DFT results

chlorine-terminated silicon (100) in the 2×1 reconstruction (one Cl at each end of every dimer), one impact of a neutral 15 eV Ar atom, incident along the normal, aimed at a point 0.1 Å from the highest Si atom, on a line that passes 0.75 Å from Cl 1.9 Å above the top and 0.10 Å from Si at the top, slab at 0 K by r2SCAN molecular dynamics (remark: not checked against measurements; one trajectory, not a mean) → number of the slab's bonds left broken (between the atoms that remain, after relaxing) 4, number of new bonds in the slab (between the atoms that remain, after relaxing) 3
clean Pt(111) surface, one impact of a neutral 4 eV Xe atom, impact at 45° to the surface normal on a slab at 0 K, incoming line at perpendicular distances of 1.61 and 1.20 Å from two uppermost Pt atoms by r2SCAN molecular dynamics (remark: not checked against measurements; one trajectory, not a mean) → number of target bonds broken and not re-formed 0.00
(0001) surface of graphite, one impact of a neutral 14 eV Ar atom, impact at 60° to the surface normal on a slab at 0 K, incoming line at perpendicular distances of 1.38 and 1.31 Å from two uppermost C atoms by RPBE molecular dynamics (remark: not checked against measurements; the slab relaxed to another structure in this functional; one trajectory, not a mean) → number of target bonds broken and not re-formed 0.00
NH₂- and NH-containing a-Si₃N₄ in a rearranged atomic configuration, one impact of a neutral 15 eV Ar atom, incident along the normal, on a line that passes 1.12 Å from N 4.2 Å below the top and 0.41 Å from Si 5.2 Å below the top, slab at 0 K by r2SCAN molecular dynamics (remark: not checked against measurements; a longer run might end differently; one trajectory, not a mean; a learned potential made the glass) → number of target bonds broken and not re-formed 0.00